Simulation summary

CdAl4As4S in R3m was studied in r2SCAN+rVV10, where its volume equals 23.1 Å³ per atom.
Within r2SCAN, Al16Ti7TaO40 in Fmm2 is found to have a volume of 10.2 Å³ per atom.
Fe3Ni8 in P4/mmm was studied in r2SCAN, where its volume equals 10.9 Å³ per atom.
Mg2CdTeSe2 in Cmc2_1 was studied in r2SCAN+rVV10, where its volume equals 28.8 Å³ per atom.
Within r2SCAN, InHf6N4 in Cmcm is found to have a volume of 14.2 Å³ per atom.
Ba2YPaO6 in Fm-3m was studied in r2SCAN, where its volume equals 17.0 Å³ per atom.
RbAlW2O8 in P-3m1 was studied in r2SCAN+U, where its volume equals 16.8 Å³ per atom.
Within r2SCAN, Gd2Sn in P63/mmc is found to have a volume of 28.3 Å³ per atom.